Calculations on Y3Te4 [Pbam] with hybrid DFT (HSE06) yield a computed band gap with SOC of 0.00 eV.
With DFT (r2SCAN), we obtain for Ni6ZnIn [P4/mmm] an E_f of -0.07 eV atom⁻¹.
With DFT (r2SCAN), we obtain for Co4Ni8Cu [C2/m] an E_f of 0.02 eV atom⁻¹.
With DFT (r2SCAN), we obtain for Rh5In2As [Pbam] a CIE L* of 82, a CIE 1976 a* coordinate of 0.00, a CIE 1976 b* coordinate of 7 and a CIELAB chroma C* of 7.
Calculations on BaMg4In2 [R-3m] with DFT (r2SCAN) yield a resistivity × MFP, worst axis of 35.2 ×10⁻¹⁶ Ω m².
Calculations on SnS (stannous sulfide) [P2_12_12_1] with r2SCAN+rVV10 yield a ΔE(VB1–VB2) of 0.00 eV.
Calculations on Au8Zn2Al3 [Cmmm] with DFT (r2SCAN) yield a V/N of 17.6 A^3/atom.
Calculations on Rb2LiPbI5 [Cmc2_1] with r2SCAN+rVV10 yield an I 5p-band center vs. VBM (occupied states) of -1.10 eV.